{"formula": "first-order saddle point on the gas-phase protolysis pathway from WOFI3 + HI to WOI4 + HF", "case": "along the singlet reaction coordinate", "xc": "ωB97X-D3(BJ)", "modulus of the imaginary frequency ω‡ [1/cm]": 695, "Hirshfeld group charge Q of the atoms originating from the first reactant [e]": -0.12}
{"formula": "the transition state of the gas-phase ligand exchange MoO(CH3)Cl3 + Al(CH3)3 → MoO(CH3)2Cl2 + Al(CH3)2Cl", "case": "singlet path", "xc": "ωB97X-D3(BJ)", "modulus of the imaginary frequency ω‡ [1/cm]": 117, "Hirshfeld group charge Q of the atoms originating from the first reactant [e]": 0.04}
{"formula": "transition state of the gas-phase ligand exchange Ir(acac)(cod) + AlI3 → Ir(cod)I + Al(acac)I2", "case": "singlet path, step 1 of 2; acac: acetylacetonate, cod: 1,5-cyclooctadiene", "xc": "ωB97X-D3(BJ)", "modulus of the imaginary frequency ω‡ [1/cm]": 56, "Ir–Al distance for the extra bond between the two reactants [angstrom]": 2.48, "Ir-Al Mayer bond order (extra bond between the reactants)": 0.50, "Hirshfeld group charge Q of the atoms originating from the first reactant [e]": 0.20}
{"formula": "the transition state of the gas-phase oxidative addition Rh(hfac)(CO)2 + SiH2Cl2 → RhH(SiHCl2)(hfac)(CO)2", "case": "singlet path; hfac: hexafluoroacetylacetonate", "xc": "ωB97X-D3(BJ)", "modulus of the imaginary frequency ω‡ [1/cm]": 115, "Hirshfeld group charge Q of the atoms originating from the first reactant [e]": 0.07}
{"formula": "transition state for the oxidative addition reaction IrCl(CO)3 + CH4 → IrH(CH3)Cl(CO)3 in the gas phase", "case": "along the singlet reaction coordinate", "xc": "ωB97X-D3(BJ)", "modulus of the imaginary frequency ω‡ [1/cm]": 988, "Hirshfeld group charge Q of the atoms originating from the first reactant [e]": -0.04}